Task: estimate the scalar-relativistic CCSD(T) result for a single gas-phase pair of neutral Co and Lu atoms (spin-polarized (unrestricted), lowest state found) (remark: unlike r2SCAN's).
Answer: net number of unpaired electrons at 0.3 Å 2

Q: What does scalar-relativistic ωB97M-V give for a single gas-phase pair of neutral As and In atoms (spin-polarized (unrestricted), lowest state found) (remark: unlike r2SCAN's)?
A: The net number of unpaired electrons at 0.4 Å is 2 and the net number of unpaired electrons at 0.5 Å is 0.00.